Computed values

| Crystal | Symmetry | Case | Functional | D(E) averaged from about 0.2 eV below to about 0.2 eV above E_F [states/eV per atom] |
|---|---|---|---|---|
| monoclinic SrAu2Sn2 | P2_1/m, No. 11 | (010)-oriented surface, 6.9 Å thick | HSEsol | 0.450 |